{"formula": "Br2 Nb1 Se2", "sg": "P-1", "case": "ultrathin sheet, layer number N = 1", "xc": "GGA-PBEsol", "remark": "doubtful", "hole mass (harmonic mean over directions) [m_e]": 2.952}
{"formula": "C6 Si5 Sn1", "sg": "Cm", "xc": "GFN1-xTB (tight binding)", "hole mass (harmonic mean over directions) [m_e]": 0.898}
{"formula": "cesium tin lead iodide (Cs4Sn3PbI12)", "sg": "Pm", "xc": "GGA-PBE", "hole mass (harmonic mean over directions) [m_e]": 2.840, "energy of mixing from CsPbI3 and CsSnI3 in the Pnma structure [meV/atom]": 0.103}
{"formula": "As1 O4 P1", "sg": "Pnma", "case": "ultrathin sheet, 2 layers thick", "xc": "r²SCAN+D3(BJ)", "remark": "doubtful", "hole mass (harmonic mean over directions) [m_e]": 5.522}
{"formula": "sodium barium bismuth phosphide (Na3Ba3Bi2P)", "sg": "P-6", "xc": "GGA-PBEsol", "hole mass (harmonic mean over directions) [m_e]": 0.187, "shear modulus (Hill average) [GPa]": 19.42, "Young's modulus (Hill average) [GPa]": 47.59, "highest zone-centre vibration of the computed cell [cm⁻¹]": 178.5, "energy of mixing from NaBaP and NaBaBi in the P-62m structure [meV/atom]": 18.44, "Poisson's ratio (Hill average)": 0.225}
{"formula": "S4 Se2 W3", "sg": "Cm", "xc": "PBE+D3(BJ)", "hole mass (harmonic mean over directions) [m_e]": 0.682}
{"formula": "ordered Al0.4In0.6P0.6Sb0.4", "sg": "Cm", "xc": "r²SCAN", "remark": "doubtful", "hole mass (harmonic mean over directions) [m_e]": 0.307}
{"formula": "yttrium niobate", "sg": "P2/c", "xc": "GGA-PBEsol", "hole mass (harmonic mean over directions) [m_e]": 1.711, "shear modulus (Hill average) [GPa]": 69.94, "Young's modulus (Hill average) [GPa]": 183.3, "Poisson's ratio (Hill average)": 0.310, "longitudinal speed of sound in a polycrystal [km/s]": 6.700}
{"formula": "Cs3KAg2Bi2", "sg": "Pm", "xc": "PBE+D3(BJ)", "hole mass (harmonic mean over directions) [m_e]": 4.978, "energy of mixing from K2AgBi and Cs2AgBi in the Cmcm structure [meV/atom]": 11.11}
{"formula": "Na2LiSc3N3Cl3", "sg": "Cm", "xc": "GGA-PBEsol", "remark": "doubtful", "hole mass (harmonic mean over directions) [m_e]": 5.308}
{"formula": "KRbSn2O3", "sg": "R-3m", "xc": "GGA-PBEsol", "hole mass (harmonic mean over directions) [m_e]": 0.199, "shear modulus (Hill average) [GPa]": 21.24, "Young's modulus (Hill average) [GPa]": 50.83, "elastic constant C11 [GPa]": 76.49, "elastic constant C12 [GPa]": 22.58, "elastic constant C13 [GPa]": 3.85}
{"formula": "ordered NaTa0.5Nb0.5O3", "sg": "R3", "xc": "GGA-PBE", "remark": "doubtful", "hole mass (harmonic mean over directions) [m_e]": 4.364}
{"formula": "cesium thallium titanium fluoride (CsTlTiF6)", "sg": "P3m1", "xc": "GGA-PBEsol", "remark": "doubtful", "hole mass (harmonic mean over directions) [m_e]": 2.666}
{"formula": "Ge1 Sb2 Se1 Te3", "sg": "R3m", "case": "ultrathin sheet, layer number N = 1", "xc": "rev-vdW-DF2", "hole mass (harmonic mean over directions) [m_e]": 0.770}
{"formula": "potassium aurate", "sg": "P21/c", "xc": "GGA-PBEsol", "hole mass (harmonic mean over directions) [m_e]": 1.367, "shear modulus (Hill average) [GPa]": 23.98, "Young's modulus (Hill average) [GPa]": 63.75, "highest zone-centre vibration of the computed cell [cm⁻¹]": 589.1, "Poisson's ratio (Hill average)": 0.329, "longitudinal speed of sound in a polycrystal [km/s]": 3.674}
{"formula": "ordered Mo0.5W0.5O3", "sg": "P4mm", "xc": "r²SCAN", "remark": "doubtful", "hole mass (harmonic mean over directions) [m_e]": 1.606}
{"formula": "Li4SiGeO6", "sg": "Cm", "xc": "optB86b-vdW", "hole mass (harmonic mean over directions) [m_e]": 2.671}
{"formula": "ordered GeTe0.5Se0.5", "case": "ultrathin sheet", "xc": "r²SCAN", "hole mass (harmonic mean over directions) [m_e]": 0.199}
{"formula": "CuAu-type In0.5Ga0.5P", "xc": "GGA-PBEsol", "hole mass (harmonic mean over directions) [m_e]": 0.159}
{"formula": "Sc2AlN3", "sg": "I4/mmm", "xc": "revTPSS", "remark": "doubtful: the gap is so narrow that the bands may be inverted", "hole mass (harmonic mean over directions) [m_e]": 0.338}
{"formula": "GaTeCl", "sg": "Pnnm", "case": "sheet, 2 layers", "xc": "PBE+D3(BJ)", "hole mass (harmonic mean over directions) [m_e]": 0.282}
{"formula": "ordered GaAl0.5In0.5O3", "sg": "R3", "xc": "r²SCAN", "remark": "doubtful", "hole mass (harmonic mean over directions) [m_e]": 1.484}
{"formula": "As1 Fe2 S2 Sb1", "sg": "Pc", "xc": "LDA", "remark": "doubtful", "hole mass (harmonic mean over directions) [m_e]": 1.000}
{"formula": "matlockite-type BaFCl", "xc": "GGA-PBE", "remark": "doubtful", "hole mass (harmonic mean over directions) [m_e]": 1.679}